Simulation summary

Calculations on SrCaPb2O6 (space group P4/mmm) with r2SCAN meta-GGA (remark: doubtful) yield a density of states within about 0.2 eV of the Fermi level of 0.052 states/eV per atom.
Calculations on Ta2W2CN (space group P2/m, No. 10) with DFT (PBEsol) yield a density of states within about 0.2 eV of the Fermi level of 0.435 states/eV per atom.
Calculations on CaPbNb2O6 (space group P4/mmm, No. 123) with DFT (PBEsol) yield a density of states within about 0.2 eV of the Fermi level of 0.329 states/eV per atom and an energy relative to the P4mm structure of 1.68 meV/atom.
Calculations on CdI2-type TiTe2 with PBE+D3(BJ) yield a density of states within about 0.2 eV of the Fermi level of 0.474 states/eV per atom, a mean Fermi velocity of 4.586 10⁵ m/s, a Drude plasma energy (mean over directions) of 3.478 eV, a Drude plasma energy (in the basal plane) of 3.941 eV, a resistivity times mean free path, ρλ (mean over directions) of 20.48 10⁻¹⁶ Ω m² and a resistivity times mean free path, ρλ (in the basal plane) of 15.94 10⁻¹⁶ Ω m².
With DFT-LDA, we obtain for TiGeSi (space group Fdd2, No. 43) (at 3 GPa) a density of states within about 0.2 eV of the Fermi level of 0.366 states/eV per atom.
With r2SCAN meta-GGA, we obtain for SiC (space group P63/mmc, No. 194) a density of states within about 0.2 eV of the Fermi level of 0.076 states/eV per atom and an energy relative to the wurtzite structure of 856.7 meV/atom.
With DFT (PBEsol), we obtain for CV2 (space group P-3m1) a density of states within about 0.2 eV of the Fermi level of 0.541 states/eV per atom and a mean Fermi velocity of 2.219 10⁵ m/s.
With PW91, we obtain for TaNbAsP (space group Imm2, No. 44) (-2.4% biaxial strain in the (100) plane) (remark: doubtful: the k-mesh, or the interpolation on it, may be too coarse) a density of states within about 0.2 eV of the Fermi level of 0.138 states/eV per atom.
Calculations on AlCNi3 (space group Pm-3m, No. 221) with DFT-LDA yield a density of states within about 0.2 eV of the Fermi level of 0.410 states/eV per atom.
Calculations on Cu (space group I4/mmm) with r2SCAN meta-GGA yield a density of states within about 0.2 eV of the Fermi level of 0.287 states/eV per atom and a mean Fermi velocity of 11.59 10⁵ m/s.
Calculations on ZrMoN2 (space group P-6m2, No. 187) with TPSS yield a density of states within about 0.2 eV of the Fermi level of 0.405 states/eV per atom and a mean Fermi velocity of 4.456 10⁵ m/s.
Calculations on Ni6GeSi2 (space group P31m, No. 157) (on the lattice of Pd6GeSi2) with DFT-LDA (remark: doubtful) yield a density of states within about 0.2 eV of the Fermi level of 0.357 states/eV per atom.